Crystal, Space group, Functional, Ag 4d orbital occupancy per atom, Normalized first moment of the occupied Ag 4d projected density of states about the VBM [eV], B 2p orbital occupancy per atom, S 3p orbital occupancy per atom, Normalized first moment of the occupied S 3p projected density of states about the VBM [eV]
AgBS2, P21, DFT (r2SCAN), 9.8, -3.16, 2.2, 4.5, -3.45